First-principles data

With DFT (r2SCAN), we obtain for monoclinic V5RbS8 (space group Cm) (300 K) a v_median of heat carriers along the axis of smallest κ of 2.3 km/s and a median phonon lifetime (heat-carrying modes, minimum-κ direction) of 20 ps.

With r2SCAN+rVV10, we obtain for tetragonal In5AgTe8 (space group P-42m) (300 K) a v_median of heat carriers along the axis of smallest κ of 1.1 km/s and a median phonon lifetime (heat-carrying modes, minimum-κ direction) of 37 ps.

Calculations on rhombohedral Sr2NF (strontium nitride fluoride) (space group R-3m) (300 K) with DFT (r2SCAN) yield a κ-weighted median phonon group velocity for transport along the most conductive direction of 2.2 km/s and a median phonon lifetime (heat-carrying modes, κ_max direction) of 2.3 ps.

With r2SCAN+rVV10, we obtain for monoclinic MnCuCaTe3 (space group P21/m) (300 K) a κ-weighted median phonon group velocity for transport along the most conductive direction of 1.5 km/s and a median phonon lifetime (heat-carrying modes, κ_max direction) of 6.8 ps.

Calculations on orthorhombic SrSc2O4 (strontium scandate) (space group Pnma) (300 K) with DFT (r2SCAN) yield a κ-weighted median phonon group velocity for transport along the most conductive direction of 2.6 km/s and a median phonon lifetime (heat-carrying modes, κ_max direction) of 3.8 ps.

With DFT (r2SCAN), we obtain for Ga4TiO8 (space group C2/m) (at 600 K) a v_median of heat carriers along the axis of smallest κ of 2.2 km/s and a median phonon lifetime (heat-carrying modes, minimum-κ direction) of 3.4 ps.

With r2SCAN+rVV10, we obtain for monoclinic SnI2O6F2 (space group P21) (300 K) a v_median of heat carriers along the axis of smallest κ of 1.3 km/s and a median phonon lifetime (heat-carrying modes, minimum-κ direction) of 18 ps.

Calculations on monoclinic ScSbSe3 (space group P21/m) (600 K) with r2SCAN+rVV10 yield a κ-weighted median phonon group velocity for transport along the most conductive direction of 1.6 km/s and a median phonon lifetime (heat-carrying modes, κ_max direction) of 7.7 ps.

With DFT (r2SCAN), we obtain for monoclinic PdAgF4 (space group C2/m) (300 K) a v_median of heat carriers along the axis of smallest κ of 2.0 km/s and a median phonon lifetime (heat-carrying modes, minimum-κ direction) of 3.1 ps.

Calculations on β-zirconium nitride chloride (300 K) with r2SCAN+rVV10 yield a κ-weighted median phonon group velocity for transport along the most conductive direction of 3.0 km/s and a median phonon lifetime (heat-carrying modes, κ_max direction) of 11 ps.

Calculations on orthorhombic V3O7 (trivanadium heptoxide) (space group Pmmn) (600 K) with r2SCAN+U+rVV10 yield a κ-weighted median phonon group velocity for transport along the most conductive direction of 3.1 km/s and a median phonon lifetime (heat-carrying modes, κ_max direction) of 3.5 ps.

Calculations on tetragonal ordered Mg0.5Hg0.25Cd0.25S (space group I-42m) (300 K) with DFT (r2SCAN) yield a v_median of heat carriers along the axis of smallest κ of 1.5 km/s and a median phonon lifetime (heat-carrying modes, minimum-κ direction) of 69 ps.

Calculations on orthorhombic Gd2BaSe4 (space group Pnma) (600 K) with r2SCAN+rVV10 yield a κ-weighted median phonon group velocity for transport along the most conductive direction of 1.3 km/s and a median phonon lifetime (heat-carrying modes, κ_max direction) of 4.7 ps.

With r2SCAN+rVV10, we obtain for GeP (space group R-3m) (at 300 K) a v_median of heat carriers along the axis of smallest κ of 1.9 km/s and a median phonon lifetime (heat-carrying modes, minimum-κ direction) of 460 ps.

Calculations on PbLa3VO8 (space group Cmcm) (at 600 K) with DFT (r2SCAN) yield a κ-weighted median phonon group velocity for transport along the most conductive direction of 1.8 km/s and a median phonon lifetime (heat-carrying modes, κ_max direction) of 3.1 ps.

With DFT (r2SCAN), we obtain for rhombohedral CrRbSe2 (space group R3m) (600 K) a κ-weighted median phonon group velocity for transport along the most conductive direction of 1.6 km/s and a median phonon lifetime (heat-carrying modes, κ_max direction) of 3.4 ps.